Calculated properties

We ran optB88-vdW//rev-vdW-DF2 on Magnéli phase Ti$_5$O$_9$ (remark: not checked against measurements; its phonons are doubtful; open d shells are described poorly without a U; a lower electronic state may exist) and found that its harmonic free energy of formation at 200 °C (from solid Ti and O2 gas at 1 bar) is -2.974 eV/atom, its harmonic free energy of formation at 300 °C (from solid Ti and O2 gas at 1 bar) is -2.915 eV/atom and its harmonic free energy of formation at 400 °C (from solid Ti and O2 gas at 1 bar) is -2.856 eV/atom.

We ran DFT (r2SCAN) on an O atom (bonded to 1 In, 1 Ga and 1 Zn; 3.21 Å from the defect) at an O vacancy holding one H (charge +1; as H on metal; the missing O was bonded to 2 Ga and 1 Zn; nearest metals Ga at 1.8 Å, Zn at 2.0 Å, Ga at 2.8 Å, Zn at 3.2 Å and In at 3.3 Å) in amorphous InGaZnO$_4$ (a-InGaZnO$_4$) (remark: not checked against measurements; a learned potential made the glass; without the cell's charged background, about 0.2 eV higher per unit of positive charge; with the core hole its sign may differ) and found that its initial-state O 1s binding-energy shift (relative to its element's mean in the defect-free film) is -0.25 eV and its initial-state O 1s binding-energy shift (relative to the same atom without the defect) is 0.02 eV.

We ran RPBE//rev-vdW-DF2 on Cu(iPr-amd) adsorbed on Al-terminated θ-CuAl2(001) precovered with 6.6 CH3 per nm² (1.83 nm² cell, iPr-amd: N,N'-diisopropylacetamidinate) (remark: the same calculation in rev-vdW-DF2 missed its lab check on clean surfaces; the surface itself rearranges; the layer rearranges into a higher form than its reference, and a lower one may exist) and found that its adsorption energy (negative if bound) is -0.35 eV and its change in adsorption energy from the clean surface (positive if weaker) is 2.52 eV.

When adsorbed NH$_3$ on the (111) surface of iridium (1.03 nm² cell) is calculated with RPBE//rev-vdW-DF2, the mean adsorption energy per adsorbate (negative if bound) (1.0 per nm²) is -0.74 eV, the mean adsorption energy per adsorbate (negative if bound) (1.9 per nm²) is -0.63 eV, the mean adsorption energy per adsorbate (negative if bound) (2.9 per nm²) is -0.53 eV, the mean adsorption energy per adsorbate (negative if bound) (3.9 per nm²) is -0.46 eV, the mean adsorption energy per adsorbate (negative if bound) (4.8 per nm²) is -0.28 eV and the mean adsorption energy per adsorbate (negative if bound) (5.8 per nm²) is -0.18 eV.

We ran RPBE on rescaled r2SCAN geometries on F$_{i}$ migration in cubic RhAl (space group Pm$\bar{3}$m) (remark: not checked against measurements) and found that its migration barrier for diffusion in three dimensions (without zero-point energy) is 0.48 eV and its migration barrier for diffusion in three dimensions (with zero-point energy from r2SCAN) is 0.48 eV.

When the removal of one surface atom as MgF2(g) on hydroxylated MgO(111) with 13.1 bridging OH/nm², plus 2.2 adsorbed HF/nm² (0.92 nm² cell) is calculated with r2SCAN+rVV10 (remark: not checked against measurements; a rebuilt layer, which a real surface needn't reach; an upper bound), the removal energy (at the easiest site found, with any ligands taken from the surface) is 7.06 eV.

When a neutral As atom interacting with a neutral La atom in vacuum (lowest electronic state found, spin-unrestricted) is calculated with scalar-relativistic CCSD(T) (remark: unlike r2SCAN's), the net number of unpaired spins (1.5 Å apart) is 0.00.

When oxygen vacancy (V_O) in the vicinity of the GeO$_2$/Ge(001) interface (0.6 Å into the amorphous GeO2 from interface 1, total charge 0, reaction: Ge-Ge + HF → Ge-F + H-Ge) is calculated with HISS (remark: one path at one site in one model; the bonds that change differ from those named; may include a change elsewhere in the stack; not checked against measurements), the energy of the initial state relative to the neutral site alone and HF in the gas is -0.16 eV and the energy of the transition state relative to the neutral site alone and HF in the gas is 1.02 eV.

When solid Cu(C7H10)(tfac) (C7H10 has SMILES C=C(C)C#CCC) (molecular crystal, space group P-1, 2 formula units per primitive cell) is calculated with rev-vdW-DF2 (remark: this method missed its lab check on differences between like compounds; probably too high, as the crystal has no thermal expansion or disorder), the sublimation entropy at 298 K and 1 bar is 251 J/(mol K).

When an O atom (in CH3O3S; bonded to S, and to Ru of the surface; one of 3 alike) of reacted MeSO3H (split into CH3O3S (on Ru) and H (on O)) on 0.25 ML O(hcp)/Ru(0001)-(2×2) (coverage 0.99 per nm²) is calculated with PBEsol ΔSCF on r2SCAN+rVV10 geometries (remark: its lab check passed, but had no case like this; other products may be lower), the core-level O 1s binding energy (from the Fermi level, calibrated to one measured line) is 532.22 eV.

We ran hybrid DFT (HSE06) on one F atom replacing one O atom in amorphous In-Zn oxide (In:Zn atomic ratio 1:5) (Fermi level at the conduction band minimum, against ½F2 and ½O2) (remark: a learned potential made the glass; not checked against measurements; some of its traps are shallow in r2SCAN, and may ionise in a larger cell) and found that its standard deviation over sites of the formation energy (charge -1) is 0.54 eV.

We ran DFT (PBEsol) on the band of the Ge-H stretch of GeH3 bonded to Si (mixed with the Si-H stretch of SiH bonded to three Si; one mode per cell) at the reacting site before the step GeH3* → GeH* + H2(g) (at two bonded surface atoms (Si-GeH3 and Si-H)) on otherwise H-covered Si(110) (1.3 nm² cell) (remark: not checked against measurements) and found that its infrared intensity (per cell, field normal to the surface) is 2.0 km/mol.